DFT results

RPBE predicts that the (111) surface of PtIn2 [Fm-3m] has an adsorption energy of COOH by RPBE of -0.19 eV, an adsorption energy of HCOO by RPBE of -0.71 eV and an adsorption energy of COOH less that of HCOO by RPBE of 0.52 eV.